First-principles data

- perite (BiPbO₂Cl), (110) face, 10.2 Å film: HSE06 mean nearest-neighbour distance 2.363 Å, extent of the slab's atomic coordinates along the surface normal 8.605 Å, separation of the closest pair of atoms 2.146 Å
- Ti6PdBi (Pm-3): HSE06 DOS near EF (about ±0.4 eV) 0.681 states/eV per atom
- IrAuSn4 (P4/mmm): r2SCAN calculated electronic band gap 0.00 eV
- TaPt5 (Cmmm): r2SCAN E_form -0.57 eV atom⁻¹
- delafossite copper indium oxide, S atom occupying an O lattice site, 1 in 14: PBEsol calculated largest gap near EF 0.435 eV, calculated ε(lowest unoccupied) − ε(highest occupied) 0.435 eV
- tetragonal ordered Hf₀.₅Ti₁.₅P (I4mm, #107): SevenNet-0 (machine-learned potential) isotropic shear modulus μ (Hill approximation) 61.98 GPa, Young's modulus E in the Hill approximation 163.3 GPa, elastic stiffness constant C11 200.7 GPa, elastic stiffness constant C12 130.9 GPa, elastic stiffness constant C13 102.5 GPa, elastic stiffness constant C33 269.6 GPa
- monoclinic ordered Mg₀.₃₇₅Cd₀.₁₂₅Zn₀.₅S (Cm, #8), neutral S vacancy (site 8 of 8), 32-atom cell, from the pure elements: r2SCAN defect formation energy 3.50 eV
- tetragonal GaAuCa₂(110) surface (P4/mmm, #123), 7.6 Å film: r2SCAN DOS near EF (about ±0.2 eV) 0.725 states/eV per atom
- Ca3Mg2In2, (001) film, about 10 Å thick (on the ordered crystal's own axes), with Ba for the outermost Ca: HSEsol DOS near EF (about ±0.2 eV) 0.538 states/eV per atom
- cubic Mo₁₅Ta (Pm3̄m, #221): PBEsol DOS near EF (about ±0.4 eV) 0.604 states/eV per atom
- monoclinic Mo₄V(100) surface (C2/m, #12), 6.3 Å film: r2SCAN DOS near EF (about ±0.2 eV) 0.819 states/eV per atom
- tetragonal Rh₄SrSi₃ (P4/mmm, #123), neutral Rh vacancy, 32-atom cell: r2SCAN DOS near EF (about ±0.4 eV) 0.371 states/eV per atom
- tetragonal indium bismuthide (P4/nmm, #129), Si atom occupying a Bi lattice site, 12.5% Si: LDA DOS near EF (about ±0.4 eV) 0.446 states/eV per atom
- tetragonal ZnRhSr(100) surface (P4/nmm, #129), 9.0 Å film: r2SCAN calculated electronic band gap 0.00 eV
- tetragonal K₃NO₃ (I4cm, #108), S atom occupying an O lattice site (6-fold site), 1 in 12: SevenNet-l3i5 (machine-learned potential) substitutional energy 0.42 eV
- orthorhombic Ga₃N₂P (Cmc2₁, #36): HISS calculated electronic band gap 3.57 eV
- trigonal InAg₂ScO₄(101̄0) surface (P3̄m1, #164), 11.2 Å film: LDA E_vac − E_CBM 4.96 eV
- tetragonal InPd₂SrSi(100) surface (P4/nmm, #129), 4.3 Å film: HSE06 (remark: doubtful) work function φ 3.28 eV
- orthorhombic CuRh₅Y₆(010) surface (Cmmm, #65), 14.3 Å film: LDA DOS near EF (about ±0.2 eV) 0.598 states/eV per atom
- tetragonal Pb₃SnZn₂Rh₈Fe₂ (I4/mmm, #139): r2SCAN E_form -0.19 eV atom⁻¹
- trigonal Sn₂Sb₂Se₅ (P3̄m1, #164), Si atom occupying a Sb lattice site, 1 in 8: SevenNet-l3i5 (machine-learned potential) (remark: doubtful: it includes the strain energy of another functional's geometry) substitutional energy 0.71 eV
- tetragonal Ni₂Pd₂CoFe₅ (P4/mmm, #123), Mn atom occupying a Fe lattice site (next to 4 Co, 4 Fe and 4 Ni), 5% Mn: PBEsol length of lattice vector a 2.625 Å, c-axis lattice parameter 17.24 Å, ⟨dNN⟩ (dopant site, 12-fold coordination) 2.515 Å, ΔV/V (per-atom volumes) 0.712 %
- Zr8Au (I4/mmm), (100) surface, 19.1 Å film: HISS (remark: doubtful: it includes the strain energy of another functional's geometry) surface formation energy 1.86 J m⁻²
- monoclinic K₄HClBr₂ (P2/m, #10): r2SCAN length of lattice vector a 7.766 Å, lattice parameter b 4.485 Å, c-axis lattice parameter 7.789 Å
- hexagonal Al₆AgCu₃Sc₂ (P6̄m2, #187): PET-OMAD-S (machine-learned potential) isotropic shear modulus μ (Hill approximation) 63.17 GPa, Young's modulus E in the Hill approximation 156.8 GPa, maximum phonon frequency at Γ (simulation cell) 497.4 1/cm, formation energy referenced to the P6/mmm phases of ScCu₂Al₃ and ScAg₂Al₃ 6.744 meV/atom, Poisson's ratio (Voigt–Reuss–Hill average) 0.241, polycrystalline P-wave velocity 6.243 km/s
- orthorhombic diiron phosphide(100) surface (Pnma, #62), 11.0 Å film: PBEsol surface formation energy 2.51 J m⁻²
- orthorhombic Sn₂Zn₂La₃(100) surface (Immm, #71), 8.9 Å film: r²SCAN+SOC work function φ 3.26 eV
- tetragonal BiMgRb (P4/nmm, #129): PBEsol volume 35.1 Å^3/atom
- tetragonal Cu₂SiTe₄ (P4̄2m, #111), Al atom occupying a Cu lattice site, 1 in 8: r2SCAN substitutional energy -1.34 eV
- tetragonal Ga₂PdPtLa (P4/nmm, #129): mBEEF DOS near EF (about ±0.2 eV) 0.649 states/eV per atom
- orthorhombic Ag₆PdMg (Fmmm, #69): r²SCAN-L DOS near EF (about ±0.4 eV) 0.318 states/eV per atom
- monoclinic Zr₅N₅O₂ (C2/m, #12), neutral Zr vacancy (next to 4 N and 2 O), 36-atom cell: r2SCAN (remark: doubtful: the average over energy may be far from the value at the Fermi level itself, and can even change the other way) DOS near EF (about ±0.4 eV) 0.146 states/eV per atom